compound  symmetry  case  functional  remark  formation energy from the elements [eV/atom]  measured
Tl2NbBr2I4  I4/mmm  -  SevenNet-0 (machine-learned potential)  doubtful: it relaxed to a cell whose proportions differ from the given one's by over 8%  -0.8  -
HfRh  P4/mmm, tetragonal  -  WC  doubtful: it includes the strain energy of another functional's geometry  -0.8  HfRh (phase not stated): formation enthalpy -191.6 kJ/mol, or -0.9929 eV/atom (calorimeter at 1400 K, high-temperature mixing calorimetry)
PdFe15  Pm-3m, cubic  -  OFR2  doubtful: it includes the strain energy of another functional's geometry  0.0  -
GeMnSe4  C2/m, monoclinic  -  r2SCAN+rVV10  -  -0.4  -
MnNi3S4  P-43m  -  DFT (PBEsol)  -  -0.6  -
PbSnZnSe3  P21/m, monoclinic  -  SevenNet-0 (machine-learned potential)  -  -0.5  -
Mg3WPt12  P4/mmm, tetragonal  -  r2SCAN meta-GGA  -  -0.6  -
Ga2Al3AsSb4  Cm  -  DFT (PBEsol)  -  -0.1  -
ZnAt2  I-42d, tetragonal  -  r2SCAN meta-GGA  -  -0.8  -
Hf5CrN6  C2/m, monoclinic  -  PET-OMat-S (machine-learned potential)  not the ground state  -1.6  -
HfVSnS6  P3m1, trigonal  spins ferromagnetic  r2SCAN+D3(BJ)  doubtful: it includes the strain energy of another functional's geometry  -1.1  -
AgNi  P4/mmm, tetragonal  -  WC  -  0.3  -
RuTa3  P21/m, monoclinic  -  r2SCAN+rVV10  doubtful: it includes the strain energy of another functional's geometry  -0.2  -
Y4AsP2Sb  Imma  Imma order with 46% unlike pairs  r2SCAN meta-GGA  -  -1.7  -
Cd3Zn2Se3TeS  Cm, monoclinic  -  PET-OMat-S (machine-learned potential)  -  -0.6  -
Ni13CoIr2  P4/mmm, tetragonal  -  r2SCAN meta-GGA  -  0.1  -
Cr2Rh3Cu  P4/mmm, tetragonal  -  DFT (PBEsol)  -  0.0  -
ZrSc2Pt3Hg3  Amm2  -  HSE06 hybrid DFT  -  -0.8  -
Ga6Se3S2  R-3m  -  DFT (PBEsol)  -  -0.4  -
PtCo5  P-62m, hexagonal  -  DFT-LDA  -  0.0  -
Ba3RuO6  C2/m, monoclinic  -  MACE-MPA-0 (machine-learned potential)  -  -2.2  -
CaMg2Pt  Cmcm  -  r2SCAN meta-GGA  -  -0.7  -
BaSrIn2Sb2  P-3m1, trigonal  -  SCAN  doubtful: it includes the strain energy of another functional's geometry  -0.8  -
Pd2NiSi2  P3m1, trigonal  -  GAM  doubtful: it relaxed to a cell whose proportions differ from the given one's by over 8%  0.0  -
PdNi6Co3Sn2  P-3m1, trigonal  -  DFT (PBEsol)  -  0.0  -
Sc3RhCo2  I4/mmm, tetragonal  I4/mmm order with 67% unlike pairs  r2SCAN meta-GGA  doubtful: it includes the strain energy of another functional's geometry  -0.6  -
Hf4MnGa  P4/mcc, tetragonal  -  SevenNet-0 (machine-learned potential)  -  -0.3  -
Rh2Pt2Ni3Al7  P4/mmm, tetragonal  -  DFT (PBEsol)  -  -0.9  -
BaSrHf2O6  P4/mmm  -  SevenNet-l3i5 (machine-learned potential)  -  -3.4  -
rock-salt ZrS  -  -  DFT-LDA  -  -1.7  -
Hf4TeS  Amm2, orthorhombic  -  r2SCAN+SOC  doubtful: it includes the strain energy of another functional's geometry  -0.8  -
Pb3CdTe4  Amm2  -  rev-vdW-DF2  -  -0.3  -